Calculated properties

r²SCAN+U shifted to the HSE06 gap run on TlCaUCl6 (No. 163) finished: threshold energy for direct absorption of 1 per micrometer = 3.14 eV, calculated absorption onset relative to the band gap = 0.01 eV, threshold energy for direct absorption of 10 per micrometer = 3.50 eV, direct optical absorption coefficient α at λ = 589 nm = 0.00 per μm, ideal solar cell efficiency for a 0.5 μm thick absorber with direct absorption only = 3.1 %
r2SCAN run on Fe4Al3Ge (No. 123) finished: average QTAIM charge of Fe = -1.12 e, average QTAIM charge of Al = 1.56 e, average QTAIM charge of Ge = -0.20 e
r2SCAN run on Y2Rh3Si5 (No. 15) (remark: metallic, and in good metals electrons carry most of the heat) finished: bulk-to-shear modulus ratio = 2.17, speed of longitudinal sound waves = 6.30 km/s, transverse elastic wave velocity vt = 3.37 km/s, average sound velocity = 3.76 km/s, Debye temperature TD = 442 K, κL,min = 1.1 W m-1 K-1
r2SCAN run on Sc3IrC4 (No. 12) finished: bulk resistivity times mean free path along the axis where the product is largest = 98.2 ×10⁻¹⁶ Ω m²